Calculated properties

[HSE06 + spin-orbit coupling] hexagonal Na3Sb (P63/mmc), electrons: highest power factor over relaxation time (with a coefficient of at least 100 microvolt per K, 900 K) = 6.4 ×10¹⁰ W/(m K² s)
[HSE06 + spin-orbit coupling] M-type LuTaO4, free holes: highest power factor over relaxation time (300 K) = 8.5 ×10¹⁰ W/(m K² s), highest power factor over relaxation time (600 K) = 22 ×10¹⁰ W/(m K² s), highest power factor over relaxation time (900 K) = 31 ×10¹⁰ W/(m K² s)